Q: What does HSE06 + spin-orbit coupling give for holes in pyrochlore La2Hf2O7 in Fd-3m?
A: The maximum S²σ/τ at 300 K is 13 ×10¹⁰ W/(m K² s), the maximum S²σ/τ at 600 K is 24 ×10¹⁰ W/(m K² s) and the maximum S²σ/τ at 900 K is 27 ×10¹⁰ W/(m K² s).

Q: What does PBEsol + spin-orbit coupling give for omega-tungsten diboride?
A: The superconducting pairing gap is 0.034 meV, the λL is 42 nm, the coherence length ξ is 2900 nm, the renormalized Sommerfeld coefficient γ0(1 + λep) is 2.4 mJ/(K² mol of formula units), the spin-summed density of states at the Fermi energy is 0.25 per eV per atom and the plasma frequency is 5.5 eV.

Task: estimate the r²SCAN result for Ba2AlSbO6 in Fm-3m.
Answer: hole effective mass in the Fröhlich model 1.7 m_e and Fröhlich-model mass m* of conduction electrons 0.28 m_e

Q: What does HSE06 + spin-orbit coupling give for valence-band holes in monoclinic CdBeTe2 (cadmium beryllium telluride) in Cm, monoclinic?
A: The maximum power factor divided by relaxation time at 300 K with a Seebeck coefficient magnitude of at least 100 μV/K is 3.2 ×10¹⁰ W/(m K² s) and the maximum power factor divided by relaxation time at 600 K with a Seebeck coefficient magnitude of at least 100 μV/K is 15 ×10¹⁰ W/(m K² s).

Q: What does r²SCAN give for ε-ZrH2 in I4/mmm?
A: The electron–phonon coupling constant λ is 0.22, the partial λ of the lowest three phonon branches relative to λ_tot is 84 %, the superconducting transition temperature is 0.00 K, the superconducting critical temperature Tc (anisotropic calculation) is 0.00 K, the renormalized Sommerfeld coefficient γ0(1 + λep) is 1.5 mJ/(K² mol of formula units) and the spin-summed density of states at the Fermi energy is 0.18 per eV per atom.

Task: estimate the r²SCAN result for BaSrV4N8 in P-31m (remark: without LO-TO splitting).
Answer: ω_max(Γ) 991 cm-1

Q: What does r2SCAN+rVV10 give for trigonal WMo3Te2Se6 in P3m1, trigonal (T = 300 K)?
A: The median speed of the phonons responsible for heat conduction along the easiest heat-flow direction is 2.3 km/s and the median lifetime of heat-carrying phonons along the direction of highest thermal conductivity is 36 ps.

Task: estimate the r²SCAN result for monoclinic Ga3AlN4 (gallium aluminum nitride) in Pm, monoclinic (T = 600 K).
Answer: frequency at 50% cumulative lattice thermal conductivity 93 cm-1 and frequency at 90% cumulative lattice thermal conductivity 202 cm-1

Task: estimate the HSE06 + spin-orbit coupling result for holes in KZn4P3 in R-3m.
Answer: S at carrier concentration 1e+18 cm⁻³ and T = 600 K 591 μV K⁻¹, S at carrier concentration 1e+19 cm⁻³ and T = 600 K 393 μV K⁻¹, S at carrier concentration 1e+20 cm⁻³ and T = 600 K 202 μV K⁻¹ and S at carrier concentration 1e+21 cm⁻³ and T = 600 K 46 μV K⁻¹

Task: estimate the r2SCAN + spin-orbit coupling result for holes in Sr2VN3 in Cmce.
Answer: S at carrier concentration 1e+18 cm⁻³ and T = 300 K 606 μV K⁻¹, S at carrier concentration 1e+19 cm⁻³ and T = 300 K 408 μV K⁻¹, S at carrier concentration 1e+20 cm⁻³ and T = 300 K 216 μV K⁻¹ and S at carrier concentration 1e+21 cm⁻³ and T = 300 K 54 μV K⁻¹

Task: estimate the r2SCAN+U+rVV10 result for trigonal MnHfBr6 (manganese hafnium bromide) in P-31c, trigonal (T = 300 K).
Answer: size of cubic forces relative to harmonic forces in per cent for classical thermal motion 21, four-phonon scattering as a percentage of all scattering of heat-carrying phonons 12 and percentage of κ_lat carried by phonon coherences 12

Q: What does r2SCAN+rVV10 give for MgHgCd2Se4 in I-42m?
A: The avg. on-site spring constant k of Mg is 97 N/m, the avg. on-site spring constant k of Hg is 68 N/m, the avg. on-site spring constant k of Cd is 90 N/m and the avg. on-site spring constant k of Se is 115 N/m.

Task: estimate the r²SCAN result for monoclinic InGa3N4 (indium gallium nitride) in Cm, monoclinic.
Answer: rms displacement u_rms of N along [100] at T = 298 K 0.066 Å, b-axis RMS displacement of N at 298 K 0.066 Å and 298 K rms displacement ⟨u_c²⟩^(1/2) of nitrogen atoms 0.066 Å

Task: estimate the r2SCAN+rVV10 result for Sr3InP3 in Pnma (at 300 K).
Answer: κL along a in a single 100 nm grain 0.96 W/mK, lattice contribution to the thermal conductivity along b within one grain of size 100 nm 2.4 W/mK and c-axis κph within one 100 nm crystallite 1.2 W/mK

Q: What does HSE06 + spin-orbit coupling give for valence-band holes in monoclinic ammonium trifluoroberyllate in P2_1/c, monoclinic (remark: The holes are so heavy that they may hop rather than move in bands, which the calculation assumes)?
A: The maximum S²σ/τ at 300 K is 7.9 ×10¹⁰ W/(m K² s), the maximum S²σ/τ at 600 K is 7.5 ×10¹⁰ W/(m K² s) and the maximum S²σ/τ at 900 K is 6.9 ×10¹⁰ W/(m K² s).

Task: estimate the r²SCAN result for orthorhombic BiCdS2Cl in Pnma, orthorhombic (T = 300 K).
Answer: lattice thermal conductivity 1.1 W/mK, phonon thermal conductivity of the isotopically pure crystal 1.1 W/mK, phonon thermal conductivity for a grain size of 100 nm 0.92 W/mK, lattice contribution to the thermal diffusivity 0.70 mm²/s, volumetric heat capacity at constant volume 1.62 MJ/(m³ K) and heat-capacity-weighted anharmonic phonon linewidth as a percentage of frequency 5.1